Computed values

MeOH adsorbed on fluorinated wurtzite ZnO(10-10), with 11.9 F per nm², molecularly adsorbed at 0.75 per nm² | r2SCAN+rVV10 (remark: the surface is metastable, as it has a lower form) | deformation energy of the surface 0.51 eV | deformation energy of the adsorbate 0.07 eV | interaction energy of the deformed adsorbate and surface -1.63 eV | nonlocal dispersion term of the adsorption energy -0.19 eV | zero-point energy change on adsorption 0.07 eV | highest harmonic wavenumber of the adsorbate 3143 cm-1
gas-phase dissociative ionization e⁻ + GeMe(OMe) → GeMe⁺ + OCH3 + 2 e⁻ | r2SCAN-D4//ωB97X-D3(BJ) (remark: not checked against measurements) | thermochemical threshold energy at 0 K 10.83 eV